Computed values

At the DFT-HSE06 level, a Co substitutional on B (CoB) in zinc blende BN (charge 0, spin 1, about Cs symmetry, nucleus: N with 3 B at 1.51 to 1.55 Å and 1 Co at 1.77 Å, 1.77 Å from the atom with the most spin) (remark: the sign means little, as η is near 1) shows a ¹⁴N quadrupole coupling constant e²qQ/h of -0.64 MHz and an electric field gradient asymmetry parameter of 0.98. At the DD-PBE0 on HSE06 geometries level, a Zr substitutional on Al (ZrAl) in wurtzite AlN (charge 0, spin 1/2, about Cs symmetry, nucleus: N with 3 Al at 1.85 to 1.87 Å and 1 Zr at 2.13 Å, 2.13 Å from the atom with the most spin) (remark: the sign means little, as η is near 1) shows a ¹⁴N quadrupole coupling constant e²qQ/h of 0.58 MHz.